Computed values

* Nb4CuSi (P4/mcc): r2SCAN per-atom electron population of the occupied Nb(4d) states 4.3, niobium 4d band centre (filled states only, Fermi level at zero) -1.99 eV, per-atom electron population of the occupied Cu(3d) states 9.5, copper 3d band centre (filled states only, Fermi level at zero) -3.76 eV, per-atom electron population of the occupied Si(3p) states 2.8, silicon 3p band centre (filled states only, Fermi level at zero) -3.80 eV
* C₂₀H₂₃N₃O₇ (P1, no. 1): r²SCAN+rVV10 per-atom electron population of the occupied C(2p) states 2.6, centre of gravity of the occupied C 2p states with respect to the top of the valence band -5.27 eV, per-atom electron population of the occupied H(1s) states 0.6, centre of gravity of the occupied H 1s states with respect to the top of the valence band -6.32 eV, per-atom electron population of the occupied O(2p) states 4.6, centre of gravity of the occupied O 2p states with respect to the top of the valence band -4.26 eV
* Ca3 Ir2 Zn1 (R3̄c, no. 167): r2SCAN per-atom electron population of the occupied Ir(5d) states 8.7, iridium 5d band centre (filled states only, Fermi level at zero) -2.01 eV, per-atom electron population of the occupied Zn(3d) states 10, zinc 3d band centre (filled states only, Fermi level at zero) -7.25 eV
* C₆H₃N₂SBr (P1̄, no. 2): r²SCAN+rVV10 per-atom electron population of the occupied S(3p) states 3.1, centre of gravity of the occupied S 3p states with respect to the top of the valence band -4.08 eV, per-atom electron population of the occupied Br(4p) states 5.0, centre of gravity of the occupied Br 4p states with respect to the top of the valence band -2.42 eV
* C14H13N3O3S (P21): r²SCAN+rVV10 per-atom electron population of the occupied C(2p) states 2.8, centre of gravity of the occupied C 2p states with respect to the top of the valence band -4.54 eV, per-atom electron population of the occupied H(1s) states 0.6, centre of gravity of the occupied H 1s states with respect to the top of the valence band -5.98 eV, per-atom electron population of the occupied O(2p) states 4.8, centre of gravity of the occupied O 2p states with respect to the top of the valence band -2.87 eV
* Au1 Pd3 Si4 Y2 (P4̄m2, no. 115): r2SCAN per-atom electron population of the occupied Y(4d) states 2.2, yttrium 4d band centre (filled states only, Fermi level at zero) -2.63 eV, per-atom electron population of the occupied Pd(4d) states 9.2, palladium 4d band centre (filled states only, Fermi level at zero) -4.38 eV, per-atom electron population of the occupied Au(5d) states 9.5, gold 5d band centre (filled states only, Fermi level at zero) -5.76 eV
* cubic SrSnO3 (Pm-3m): r2SCAN per-atom electron population of the occupied Sn(5s) states 0.6, centre of gravity of the occupied Sn 5s states with respect to the top of the valence band -6.87 eV, per-atom electron population of the occupied Sn(5p) states 0.9, centre of gravity of the occupied Sn 5p states with respect to the top of the valence band -3.96 eV, per-atom electron population of the occupied O(2p) states 5.2, centre of gravity of the occupied O 2p states with respect to the top of the valence band -1.90 eV
* Ga2Br2Cl (P-1): r²SCAN+rVV10 per-atom electron population of the occupied Ga(4s) states 1.1, centre of gravity of the occupied Ga 4s states with respect to the top of the valence band -6.02 eV, per-atom electron population of the occupied Ga(4p) states 1.6, per-atom electron population of the occupied Br(4p) states 5.3, centre of gravity of the occupied Br 4p states with respect to the top of the valence band -2.68 eV, per-atom electron population of the occupied Cl(3p) states 5.3